DFT results

crystal; space group; functional; result
K2Ni2(SO4)3; P213; r2SCAN+U; "rms displacement along one axis at 298 K (K) 0.143 Å; rms displacement along one axis at 298 K (Ni) 0.086 Å; rms displacement along one axis at 298 K (S) 0.078 Å; rms displacement along one axis at 298 K (O) 0.134 Å"
BiTeI; P3m1; r2SCAN+rVV10; "rms displacement along one axis at 298 K (Bi) 0.133 Å; rms displacement along one axis at 298 K (Te) 0.131 Å; rms displacement along one axis at 298 K (I) 0.143 Å"
In7AlP8; F-43m; r2SCAN+rVV10; "rms displacement along one axis at 298 K (In) 0.101 Å; rms displacement along one axis at 298 K (Al) 0.094 Å; rms displacement along one axis at 298 K (P) 0.094 Å"
Mg4B6O12Se; I-43m; r2SCAN meta-GGA; "rms displacement along one axis at 298 K (Mg) 0.081 Å; rms displacement along one axis at 298 K (B) 0.064 Å; rms displacement along one axis at 298 K (O) 0.073 Å; rms displacement along one axis at 298 K (Se) 0.083 Å"